Computed values

Within r2SCAN with semicore states, a Zn atom (bonded to 5 O at 1.96 to 2.20 Å) in amorphous In-Zn oxide (In:Zn = 1:1) (defect-free, quenched sample 5) (remark: such values missed their lab check; a learned potential made the glass) is found to have a QCC C_Q for Zn-67 of -14.5 MHz. the reaction O2* → 2 O* on Ru(10-15) precovered with 2.2 tmm per nm² (1.35 nm² cell, tmm: trimethylenemethane) was studied in rev-vdW-DF2 (remark: this method missed its lab check on clean surfaces' barriers; the layer rearranges into a lower form than its reference; an adsorbed state may be short-lived; it may split as it lands; counts from the reactant's rearranged layer; the search may have missed a lower arrangement of the layer; no saddle was found on the path), where its energy barrier of the proposed pathway from the adsorbed reactant equals 0.00 eV. the reaction of Si(OSiH₃)(OH)F–OSiH₃ (model compound for SiO₂) with H₃PO₄ and the H₃O⁺ ion that cleaves the Si–O linkage in water (3 further explicit waters, etchant at 1 mol/L, its parts already together, associative path) was studied in PBE0-D3(BJ)/SMD//B3LYP-D4 (remark: this method missed its lab check), where its Gibbs energy of activation at 25 °C taken as the largest increase from the reactants or any preceding minimum equals 67.8 kJ/mol and its log10 of the reaction rate per bond in 1/s from the Eyring equation at 25 °C with the preassociated etchant complex at 1 M equals 0.9. Within r2SCAN+rVV10 on rev-vdW-DF2 geometries, an ordered monolayer of the carboxylic acid C7H6O2 (R-COOH → RCOO* + H*, R = phenyl, H* on a surface anion) on unpassivated (110) face of rutile-structured GeO₂ (3.74 molecules per nm², 2 per cell) (remark: not checked against measurements; sensitive to the slab's thickness) is found to have a ΔE_rxn per molecule (vs uncoated surface + gas, negative if favourable) of -2.46 eV. Within HSE06, lanthanum on the boron site in zinc-blende boron monophosphide (charge +1, 1 unpaired electron, La relaxed off the site) (remark: rough, as its electronic state depends on the k-points) is found to have an on-site spring constant k_min of lanthanum in the most compliant direction of 7.9 eV/Å², a middle eigenvalue of the on-site force-constant matrix of La of 18.1 eV/Å² and a La self-force constant along the stiffest principal axis of 24.0 eV/Å². an interfacial As dangling bond (two Ga and one As back-bond) in Al₂O₃ on As-terminated GaAs(001) (1.2 Å into the GaAs from interface 1, the upper As-terminated (001) face of GaAs against Al2O3, total charge 0, reaction: As-H → bare As + H on a nearby anion) was studied in r2SCAN + transition-state theory with a kT/h prefactor (remark: one path at one site in one model; not checked against measurements), where its log10 k_f (k_f in s⁻¹, ZPE-corrected) at 125 °C equals -5.7, its log10 k_f (k_f in s⁻¹, ZPE-corrected) at 400 °C equals 2.1, its log10(k_rev/s⁻¹) with zero-point energy correction at 125 °C equals 1.8 and its log10(k_rev/s⁻¹) with zero-point energy correction at 400 °C equals 6.6. Within r2SCAN, the recoil ejection of MoO from the surface of monolayer of MoS2, then modified (S replaced by 2 O: 2.9 per nm²) (kick along the outward normal to the group MoO as a whole, which has 1 Mo-S and 3 Mo-O bonds to the surface and whose Mo lies 1.53 Å below the highest atom, 1.40 nm² cell at 0 K) is found to have an average Bader charge on the bonded S neighbours prior to recoil of -0.69 e. A surface Ti atom (bonded to 4 O and F, and to I of the adsorbate; 1.7 Å below the adsorbate-free surface's top heavy atom) beside reacted SiH2I2 (split into FH2ISi (with F from the slab, with no bond to the surface) and I (on Ti)) on fluorinated anatase TiO2(101), with 5.2 terminal F and 5.2 bridging F per nm² (coverage 0.86 per nm²) was studied in r2SCAN on r2SCAN+rVV10 geometries (remark: other products may be lower), where its initial-state Bader charge of Ti (no core hole) equals 2.19 e. An In atom (bonded to 6 O at 2.10 to 2.32 Å) in amorphous indium gallium zinc oxide with an atomic ratio of In:Ga:Zn = 1:1:2 (defect-free, quenched sample 8) was studied in LAK on r2SCAN geometries (remark: such values missed their lab check, which had only other elements; a learned potential made the glass), where its ¹¹⁵In quadrupole coupling C_Q (eQV_zz/h) equals -127 MHz. Within r2SCAN, zirconium on the yttrium site complexed with silicon on the yttrium site in cubic yttrium(III) oxide (charge 0, C1 symmetry, atom: the defect's Si, with 3 O and 3 Y as neighbours) is found to have an on-site force constant along the stiffest axis (all other atoms fixed) of 30.6 eV/Å², a middle eigenvalue of the on-site force-constant matrix with all other atoms held fixed of 27.9 eV/Å² and a smallest eigenvalue of the on-site force-constant matrix with all other atoms held fixed of 21.6 eV/Å². An ordered monolayer of the phosphonic acid C11H23O3P (R-PO(OH)2 → RPO3H* + H*, R = undec-10-enyl, H* on a surface anion) on bare AlN(10-10) (2.59 molecules per nm², 2 per cell) was studied in rev-vdW-DF2 (remark: not checked against measurements; protons moved, so the layer isn't quite the equation's product), where its ΔE_rxn per molecule (vs uncoated surface + gas, negative if favourable) equals -7.20 eV and its area-normalised energy of reaction between the uncoated substrate and the vapour (negative when exothermic) equals -18.7 eV/nm². the aqueous oxidation of the Si-P bond of SiH2(OH)-PH2 (a cluster model of phosphorus-doped silicon) by peracetic acid with HF (3 further explicit waters, etchant at 1 mol/L, its parts already together, a second alternative to the lowest path found, multistep oxidation) was studied in LC-ωPBE-D3(BJ)/SMD//B3LYP-D4 (remark: this method missed its lab check; the vibrations don't confirm a saddle), where its Gibbs energy of activation at 25 °C taken as the largest increase from the reactants or any preceding minimum equals 114.8 kJ/mol. Within rev-vdW-DF2, the band of the antisymmetric C-H stretch of CH3 bonded to Ir (2 modes per cell) at the reacting site after the step GaMe3 → GaMe2* + Me* on uncovered (111) face of iridium (1.0 nm² cell) (remark: such values missed their lab check in r2SCAN+rVV10; the product may have lower forms) is found to have an intensity-weighted ⟨ν̃_harm⟩ of 3010 cm-1. Within r2SCAN+rVV10, AlN in the NaCl (B1) structure containing 16.7% gallium and 16.7% lutetium on the metal sites (stress-free, one quasi-random Al32Ga8Lu8N48 cell) is found to have an effective coordination number of Al of 5.7, a mean bond distance of Al to its bonded neighbours of 2.058 Å, an effective coordination number of Lu of 5.9, a mean bond distance of Lu to its bonded neighbours of 2.229 Å, an effective coordination number of Ga of 5.6 and a mean bond distance of Ga to its bonded neighbours of 2.098 Å. Rhenium on the silicon site in Ni₂Si (dinickel silicide) (space group Pnma, no. 62) was studied in PBEsol on r2SCAN geometries (remark: not checked against measurements), where its dissolution energy of Re with elemental bulk Re and Si as reference states equals 3.49 eV. A Mo atom (in ClMoO2; bonded to 2 O and Cl, and to Si of the surface) of reacted MoO2Cl2 (split into ClMoO2 (on Si) and Cl (on Si)) on bare Si(100) p(2×2) surface with tilted dimers (coverage 0.85 per nm²) was studied in r2SCAN on r2SCAN+rVV10 geometries (remark: other products may be lower; less sure, as electrons probably drifted into a level that the hole pulls down), where its QTAIM charge of Mo in the presence of the core hole, including the hole's charge equals 1.29 e, its μ_spin(Mo) with the core hole equals 1.37 Bohr magnetons and its Bader electron gain ΔN of the adsorbate in response to core ionization (overestimates the transferred charge) equals 0.81. A surface Al atom (bonded to 6 Al, and to C of the adsorbate; 0.6 Å above the adsorbate-free surface's top heavy atom) beside reacted GaEt3 (split into C4H10Ga (on Al) and C2H5 (on Al)) on uncovered (111) face of aluminum (coverage 0.91 per nm²) was studied in r2SCAN on r2SCAN+rVV10 geometries (remark: other products may be lower), where its initial-state Bader charge of Al (no core hole) equals 0.98 e and its QTAIM charge of Al in the presence of the core hole, including the hole's charge equals -0.31 e. Within harmonic transition-state theory on r2SCAN+rVV10//rev-vdW-DF2, MoO₂F₂* → MoO₂F* + F* on Mo(110) precovered with 3.6 C₂H₅/nm² (1.12 nm² cell) (remark: the same calculation in rev-vdW-DF2 missed its lab check on clean surfaces' barriers; may be too fast, as any rise to the separated fragments isn't counted) is found to have a base-10 logarithm of the forward reaction rate constant in s⁻¹ at 200 °C of 7.8, a base-10 logarithm of the forward reaction rate constant in s⁻¹ at 300 °C of 8.7, a base-10 logarithm of the forward reaction rate constant in s⁻¹ at 400 °C of 9.4 and a log10 of the reactive uptake coefficient at 300 °C, excluding site blocking by the layer of 0.0. Within r2SCAN on r2SCAN+rVV10 geometries, a Cl atom (in Cl4Si2; bonded to Si, and to Si of the surface; Cl-Si 2.22 Å, Cl-surface Si 2.33 Å) of reacted Si2Cl6 (split into Cl4Si2 (on N and Si) and 2 × Cl (on Si)) on clean (0001) surface of β-Si₃N₄ (coverage 0.67 per nm²) (remark: the surface is metastable, as it has a lower form; other products may be lower) is found to have an initial-state Bader charge of Cl (no core hole) of -0.74 e, a QTAIM charge of Cl in the presence of the core hole, including the hole's charge of -0.04 e and a Bader electron gain ΔN of the adsorbate in response to core ionization (overestimates the transferred charge) of 0.28. Nitrogen on the oxygen site complexed with gallium on the tin site in rutile stannic oxide (space group P4₂/mnm, no. 136) (charge -1, spin 1/2, about C2v symmetry, nucleus: O with 2 Sn at 2.03 to 2.04 Å and 1 Ga at 2.04 Å, 2.85 Å from the atom with the most spin, mean of 4 alike) was studied in DD-PBE0 on HSE06 geometries, where its ¹⁷O hyperfine coupling (A_xx + A_yy + A_zz)/3 equals -1.33 MHz, its ¹⁷O anisotropic hfi parameter (A∥ − a)/2 equals -1.82 MHz, its nuclear quadrupole coupling constant of ¹⁷O equals 6.39 MHz and its spin-up minus spin-down electron count in the atom's Voronoi cell equals 0.008 electrons. Within r2SCAN, a Zn atom (bonded to 4 O; 3.93 Å from the defect) at an O vacancy holding one H (charge +1; as H on metal; the missing O was bonded to 2 In, 1 Ga and 1 Zn; nearest metals Ga at 1.7 Å, In at 2.2 Å, In at 2.5 Å, Zn at 2.5 Å and Ga at 3.2 Å) in amorphous indium gallium zinc oxide with an atomic ratio of In:Ga:Zn = 2:1:3 (remark: not checked against measurements; a learned potential made the glass; without the cell's charged background, about 0.2 eV higher per unit of positive charge; with the core hole its sign may differ) is found to have an initial-state Zn 1s binding energy relative to the average for zinc in the defect-free film of -0.17 eV and a ΔE_B(Zn 1s, initial state) with respect to the same site in the defect-free cell of 0.22 eV. Within HSE06 on r2SCAN+rVV10 geometries, a bilayer of BiTeI (Te-Bi-I from the bottom) in AbC AcB stacking (sites lettered from the bottom, anions in capitals) (remark: not checked against measurements) is found to have a valence band edge vs. the vacuum level above the top surface (at 0.24 of the way along Γ→K) of -6.375 eV, a layer-projected weight of the valence band maximum (VBM) on layer 1 from the bottom of 6 %, a layer-projected weight of the valence band maximum (VBM) on layer 2 from the bottom of 94 %, a conduction band minimum at Γ relative to the top vacuum level of -4.703 eV, a fraction of the CBM probability density in layer 1 from the bottom of 91 % and a fraction of the CBM probability density in layer 2 from the bottom of 9 %. CH3OH adsorbed on Si/Ti-terminated Ti5Si3(0001) was studied in r2SCAN+rVV10//rev-vdW-DF2 (remark: the same calculation in rev-vdW-DF2 missed its lab check on binding energies; run without spin, with rev-vdW-DF2's change with spin added; the program warned about an electronic state), where its adsorption free energy in the harmonic approximation at 200 °C and 10 Pa equals 0.00 eV, its adsorption free energy in the harmonic approximation at 300 °C and 10 Pa equals 0.24 eV and its adsorption free energy in the harmonic approximation at 400 °C and 10 Pa equals 0.47 eV. the reaction Co(Me-amd)2* → Co(Me-amd)* + Me-amd* on Co(0001) (Me-amd: N,N'-dimethylacetamidinate) was studied in harmonic transition-state theory on RPBE//rev-vdW-DF2 (remark: the reactant is unbound in this method, so this means little), where its base-10 logarithm of the forward reaction rate constant in s⁻¹ at 200 °C equals 7.3, its base-10 logarithm of the forward reaction rate constant in s⁻¹ at 300 °C equals 8.5 and its base-10 logarithm of the forward reaction rate constant in s⁻¹ at 400 °C equals 9.4. Within harmonic transition-state theory on optB88-vdW//rev-vdW-DF2, the elementary step CH₃Br* → CH₃* + Br* on β-Mo₂N(001) (Mo/N termination) (remark: the same calculation in rev-vdW-DF2 missed its lab check on barriers; a structure isn't fully relaxed) is found to have a base-10 logarithm of the forward reaction rate constant in s⁻¹ at 200 °C of 10.8, a base-10 logarithm of the forward reaction rate constant in s⁻¹ at 300 °C of 11.3, a base-10 logarithm of the forward reaction rate constant in s⁻¹ at 400 °C of 11.6, a 300 °C reverse rate constant per site at unit coverages, log10(k/s⁻¹) of -5.9 and a log₁₀ of the surface reaction probability per collision from the gas phase at 300 °C of 0.0. Within ωB97M-V//ωB97X-D3(BJ), the gas-phase protolysis WO(OH)2Cl2 + H2O → WO(OH)3Cl + HCl is found to have an Eckart transmission coefficient for the highest-energy transition state at 100 °C of 1, an Eckart transmission coefficient for the highest-energy transition state at 200 °C of 1, an Eckart transmission coefficient for the highest-energy transition state at 300 °C of 1 and an Eckart transmission coefficient for the highest-energy transition state at 400 °C of 1. Within r2SCAN + Kubo-Greenwood on PBEsol geometries, random substitution of rhodium by sulfur in Rh (metallic rhodium) (space group Fm3̄m, no. 225) (12.0 per 100 lattice sites, atoms at rest, averaged over directions) (remark: many defects may have changed form on relaxing; not fully relaxed) is found to have a ρ_res of 50.3 μΩ cm and a ρ_res/c (c = defect concentration) of 4.2 μΩ cm per % of sites. B-substituted InGaZnO₄ (R3m, 11.1% of the Ga sublattice, 1.4×10²¹ cm⁻³) (crystal with Ga and Zn in separate layers, periodic array of neutral dopants, at the undoped r2SCAN lattice, site symmetry m, no spin-orbit coupling) was studied in LAK on r2SCAN geometries (remark: not checked against measurements; another form is close in energy, and other methods may prefer it), where its conduction band velocity normalized to the undoped band's at the level one electron per dopant would reach (corrected for the dopant array's band folding) equals 0.97, its spectral weight retained by the unfolded CB at the energy that one electron per dopant would fill it to equals 88 %, its fraction of conduction-band weight on boron at the level one electron per dopant would fill to equals 0.8 % and its projected weight of the undoped conduction band on the atom to be replaced, at the level one electron per dopant would reach equals 1.9 %. Within optB88-vdW//rev-vdW-DF2, Al(N(CH3)2)3 adsorbed on Al/Ni-terminated NiAl(110) precovered with 3.0 (Cp) per nm² (1.64 nm² cell) (remark: the same calculation in rev-vdW-DF2 missed its lab check on clean surfaces) is found to have an E_ads (negative if bound) of -1.07 eV. Within r2SCAN+rVV10, the etch step (*O)2SiF2 + HF(g) + HF(g) → (*O)SiF3 + *OH + HF(g) (HF breaking the Si-O back bond, with a second HF as the proton's relay; once the site has reacted with 1 HF) on a-SiO₂ with F at an areal density of 4.1 × 10¹⁴ cm⁻² (at the Si that starts bonded to F at 1.56, F at 1.57, O at 1.60 and O at 1.60 Å, whose 1.60 Å bond breaks, 1.45 nm² cell) (remark: one edge is a state of the slab's back; one patch of a glass that a learned potential made; one site of one small amorphous model; the surface is metastable, as it has a lower form) is found to have a lowest unoccupied energy level of the slab relative to vacuum after the reaction step and removal of any gaseous product of -2.14 eV. Strontium on the zirconium site in monoclinic zirconium oxide (space group P2₁/c, no. 14) (net spin 1 μB at charge -1 and 0 μB at charge -2) was studied in DD-r2SCAN (remark: one charge is never the lowest (negative U)), where its E(-2/-1) - E_VBM equals 1.46 eV and its E_CBM - E(-2/-1) equals 4.55 eV. The reaction Zr* + 4 F* + 3 SiBr4(g) → ZrFBr3(g) + 3 SiFBr3(g) at the added Zr atom (originally bonded to 6 F) on β-ZrF₄(100) carrying one extra ZrF₄ formula unit (1.54 nm² cell) was studied in RPBE//r2SCAN+rVV10 (remark: r2SCAN+rVV10 missed its lab check on which materials etch), where its overall reaction energy, normalised to the number of atoms removed equals -0.87 eV.